Simulation summary

RaSr4 in I4/m, no. 87 by isotropic Eliashberg theory in r2SCAN → isotropic Eliashberg Tc (r2SCAN) 0.0 K
Na2ZnGeS4 in I-4 by DFT-r2SCAN → mass density 2.85 g cm⁻³, signed distance to the hull of all other phases (positive above) 11 meV per atom, crystal binding energy relative to isolated atoms 3.40 eV/atom